1. AsH$_3$/wz-ZnO(10$\bar{1}$0) (clean), intact molecule, surface coverage 0.75 nm^-2: RPBE-D3//r2SCAN+rVV10 (remark: not checked against measurements) adsorption energy (negative if bound) -0.83 eV
2. Ni in #225, (701) slab, miscut from (100), without reconstruction: LDA on rescaled PBEsol geometries (remark: not checked against measurements) work function 5.17 eV; vs experiment: Ni (Fm-3m): work function = 5.15 eV (clean metal electrode)
3. RuAl in #221, vanadium atoms randomly occupying aluminum lattice sites, 2.8 defects per 100 lattice sites, i.e. 6% of the Al sublattice: DFT (PBEsol) typical distance from V to the nearest V 4.68 Å, typical distance from V to the nearest Al 2.96 Å, typical distance from V to the nearest Ru 2.55 Å, typical distance from Al to the nearest Al 2.97 Å, typical distance from Al to the nearest Ru 2.57 Å, typical distance from Ru to the nearest Ru 2.97 Å
4. bare W(110) surface, ordered monolayer of the phosphonic acid C11H26NO3P (R-PO(OH)2 → RPO3H* + ½ H2, R = 11-aminoundecyl), packing density 3.54 molecules/nm², 1 per supercell: optB88-vdW on rev-vdW-DF2 geometries (remark: this kind of calculation missed its lab check; such changes were mostly too negative; noisy by about 0.05 eV) change in work function on coating -2.62 eV
5. TiN(111), with a full layer of NH in the places of the next N, Ti atom (in C6H18N3Ti; bonded to 3 N, and to 3 N of the surface) of the adsorbed product of the step N-Ti(NEtMe)3* + NH3 → N-Ti(NH2)(NEtMe)2* + HNEtMe (earlier: Ti(NEtMe)4 binds at N-H and loses NEtMe as HNEtMe), coverage 1.08 per nm²: r2SCAN ΔSCF on r2SCAN+rVV10 geometries (remark: not checked against measurements; an idealized termination; the product may have lower forms; less sure for a transition metal in a compound) core-level Ti 2p3/2 binding-energy shift (relative to Ti bonded to 4 N in gaseous Ti(NEtMe)4, after adding the adsorbate-free surface's work function) -2.21 eV, initial-state part of the Ti 2p3/2 shift (relative to Ti bonded to 4 N in gaseous Ti(NEtMe)4, after adding the adsorbate-free surface's work function) 0.23 eV, final-state (screening) part of the Ti 2p3/2 shift (relative to Ti bonded to 4 N in gaseous Ti(NEtMe)4, after adding the adsorbate-free surface's work function) -2.44 eV
6. reaction MoCp(CO)2(NO)* → MoCp(CO)(NO)* + CO* on Mo(110) precovered with 4.6 NH per nm², surface cell area 1.75 nm²: harmonic transition-state theory on r2SCAN+rVV10//rev-vdW-DF2 (remark: the same calculation in rev-vdW-DF2 missed its lab check on clean surfaces' barriers; an adsorbed state may be short-lived; may be too fast, as any rise to the separated fragments isn't counted) log10 of the forward rate constant in s⁻¹ (200 °C) 8.4, log10 of the forward rate constant in s⁻¹ (300 °C) 9.2, log10 of the forward rate constant in s⁻¹ (400 °C) 9.8
7. H/4H-SiC(11$\bar{2}$0) at 14.9 H per nm², starting from the bare surface, reaction H(g) → H(surface), 1.07 nm² surface cell: rev-vdW-DF2//r2SCAN+rVV10 (remark: r2SCAN+rVV10 missed its lab check on metals) mean reaction energy (from zero up to this coverage) -3.64 eV
8. HfZrO$_4$ in #2, Ca atom occupying a Hf lattice site (Ca$_{\mathrm{Hf}}$), ordered alloy: DFT (r2SCAN) unpaired electrons (charge 0) 0.0, unpaired electrons (charge -1) 1, unpaired electrons (charge -2) 0.0
9. silanol-terminated SiO$_2$(101) in the α-cristobalite structure, α$_{OH}$ = 4.9 OH/nm² (single silanols only), reaction O-Cu(dmap)* + H2O → O-Cu(OH)* + Hdmap (co-reactant's ligand exchange; following O-H* + Cu(dmap)2 → O-Cu(dmap)* + Hdmap; the grafted Cu is bonded to one O and one OH of the surface; dmap = 1-dimethylamino-2-propoxo), 1.63 nm² surface cell: HSE06-D3(BJ)//r2SCAN+rVV10 with a CCSD(T) cluster correction (remark: r2SCAN+rVV10 missed its lab check on barriers; the reference surface relaxed to a lower form) activation barrier (from the adsorbed state) 1.02 eV, transition-state energy (relative to the separated reactants) 0.30 eV, reverse barrier (from the adsorbed products) 0.34 eV
10. gaseous GaMe(OiPr), name: isopropoxo(methyl)gallium: binary-encounter-Bethe (BEB) theory on G0W0 levels//ωB97X-D3(BJ) (remark: not checked against measurements) total electron-impact ionization cross section at 8 eV 0.0615 Å², total electron-impact ionization cross section at 10 eV 0.321 Å², total electron-impact ionization cross section at 12 eV 0.924 Å², total electron-impact ionization cross section at 15 eV 2.56 Å², total electron-impact ionization cross section at 20 eV 6.38 Å², total electron-impact ionization cross section at 30 eV 11.8 Å²
11. the reaction 5 Ti(CH3)2Cp2(g) + 6 Si2Cl6(g) + 20 H2(g) → Ti5Si3(s) + 9 SiCl4(g) + 30 C2H4(g): ωB97M-V with measured sublimation enthalpies and rev-vdW-DF2's formation energy of the solid (remark: this method missed its lab check) reaction enthalpy at 298 K 3.42 eV
12. cubic CdTe, H-P pair (H$_{\mathrm{i}}$–P$_{\mathrm{Te}}$), charge 0, C3v symmetry, local vibrational mode: the 2nd highest of 4, a bend or wag of H across its bond to P, 2-fold degenerate: RPBE at r2SCAN's lattice (remark: the structure may be metastable in r2SCAN) harmonic wavenumber (64-site cell, one k-point) 506 cm-1